DFT results

Within mBEEF, tetragonal MoWFe2Pt4 (space group P4/mmm) (1 + 1 superlattice) is found to have a DOS within ~0.4 eV of EF of 0.542 states/eV per atom, an electron spin polarization in an energy window around EF of -23.47 % and a maximum site-projected spin moment of 3.211 Bohr magnetons.